First-principles data

* ordered Sn0.2Si0.1Ge0.7 (Cm), V_Ge⁰ (site 7 of 7), 30-atom supercell, referenced to the pure elements: r²SCAN ΔEf 3.04 eV
* WMoSe3Te (P3m1), V_Se⁰ (site 6 of 6), 36-atom supercell, referenced to the pure elements: r2SCAN+D3(BJ) ΔEf 3.35 eV
* HfTaNb4N6 (Pm), V_N⁰ (next to 5 Nb and 1 Ta), 24-atom supercell, referenced to the pure elements: r2SCAN+SOC (remark: doubtful: it includes the strain energy of another functional's geometry) ΔEf 2.96 eV
* RuAl2 (I4/mmm), Ru_Al⁰, aluminum-rich, 27 atoms/cell: PBE ΔEf 3.74 eV
* YSc5N6 (C2/m), Li_i⁰, 24-atom supercell, referenced to the pure elements: r²SCAN (remark: doubtful: it includes the strain energy of another functional's geometry) ΔEf 2.73 eV
* D019 Ti3Ga, V_Ga⁰, titanium-rich, 24 atoms/cell: PBEsol (remark: doubtful) ΔEf 2.73 eV
* ordered Sc0.6Al0.4N (C2/m), Al_Sc⁰ (site 1 of 2), 30-atom supercell, referenced to the pure elements: LDA (remark: doubtful: it includes the strain energy of another functional's geometry) ΔEf 1.78 eV
* ordered Si1.5Ge1.5N4 (R3), H_i⁰, 28-atom supercell, referenced to the pure elements: PBEsol ΔEf 2.35 eV
* NbSe2, neutral Se-on-Nb antisite in a sheet, 36-atom cell, Se-rich: PET-OMat-S (machine-learned potential) ΔEf 0.93 eV
* MoTaS4 (P-6m2), neutral S vacancy (next to 3 Ta), 24-atom cell, from the pure elements: PET-OMat-S (machine-learned potential) (remark: doubtful: it includes the strain energy of another functional's geometry) ΔEf 2.63 eV
* Pt5Rh3 (I4/mmm), V_Rh⁰ (next to 10 Pt and 2 Rh), (001) biaxial strain ε = -0.5%, 32-atom cell, Rh-rich limit: r²SCAN ΔEf 0.71 eV
* CaFeP2O7 (P-1), neutral O interstitial, 44-atom cell, from the pure elements: PBEsol ΔEf -0.34 eV
* GeSi2N4 (Cc), V_N⁰ (site 4 of 4), 28-atom supercell, referenced to the pure elements: PET-OMat-S (machine-learned potential) ΔEf 3.60 eV
* Al2TaNbO8 (Cm), neutral Al vacancy (site 1 of 2), 36-atom cell, from the pure elements: r²SCAN ΔEf 13.67 eV
* Sn3S5Se (P3m1), neutral Sn vacancy (site 1 of 3), 36-atom cell, from the pure elements: SevenNet-l3i5+D3(BJ) (machine-learned potential) ΔEf 3.43 eV
* InGaO3 (R3c), V_Ga⁰, 40-atom supercell, referenced to the pure elements: PET-OMat-S+D3(BJ) (machine-learned potential) ΔEf 8.87 eV
* Rb2Mg2SbBi (P4mm), Sb_Bi⁰, 24-atom supercell, referenced to the pure elements: PBE ΔEf -0.31 eV
* Ge2SiC (P3m1), V_Ge⁰ (next to 1 C), 32-atom supercell, referenced to the pure elements: PBE (remark: doubtful: it includes the strain energy of another functional's geometry) ΔEf -1.53 eV
* Li2PbIn (P4/mmm), neutral B interstitial, 32-atom cell, from the pure elements: revPBE (remark: doubtful: it includes the strain energy of another functional's geometry) ΔEf 2.92 eV
* CaF2-type NiSi2, V_Si⁰, nickel-rich, 24 atoms/cell: SevenNet-l3i5 (machine-learned potential) ΔEf -0.14 eV
* ordered Ge0.5Si2.5N4 (I-4), N_i⁰, 28-atom supercell, referenced to the pure elements: PBE ΔEf 4.45 eV
* LaYPt4Si4 (Cmmm), neutral Si-on-Pt antisite (site 1 of 2), 30-atom cell, from the pure elements: PBEsol ΔEf 1.08 eV
* WTaS3Se (P3m1), S_Ta⁰ (next to 6 S), 36-atom supercell, referenced to the pure elements: rVV10 ΔEf 5.05 eV
* Nb4C3 (R-3m), N_i⁰, niobium-rich, 28 atoms/cell: PBEsol ΔEf -2.75 eV
* CoNiSi4 (R-3m), H_i⁰, 24-atom supercell, referenced to the pure elements: PBE (remark: doubtful: it includes the strain energy of another functional's geometry) ΔEf 1.25 eV
* SiO2 (P1), Li_i⁰, silicon-rich, 24 atoms/cell: MACE-MPA-0 (machine-learned potential) ΔEf -1.02 eV
* GeSb2Se4, Ge_Sb⁰ (site 2 of 2) in a sheet, 28-atom supercell, referenced to the pure elements: vdW-DF2 (remark: doubtful: it includes the strain energy of another functional's geometry) ΔEf -0.45 eV
* InGa2N3 (P3m1), Ga_In⁰ (site 1 of 2), 36-atom supercell, referenced to the pure elements: PBEsol ΔEf -1.59 eV
* SnSi4C3Ge2 (Cm), C_Ge⁰ (3-fold site), 30-atom supercell, referenced to the pure elements: PBEsol (remark: doubtful: it includes the strain energy of another functional's geometry) ΔEf -1.44 eV
* CdZn5O6 (R3), V_Zn⁰ (site 1 of 3), 24-atom supercell, referenced to the pure elements: SevenNet-l3i5 (machine-learned potential) ΔEf 5.18 eV
* NbO (Pm-3m), V_Nb⁰, niobium-rich, 24 atoms/cell: PBEsol ΔEf 1.99 eV
* 2H-SiC, Li_i⁰, (0001) biaxial strain ε = +1.5%, 36-atom cell, C-rich limit: PBE+D3 (remark: doubtful: it includes the strain energy of another functional's geometry) ΔEf 2.99 eV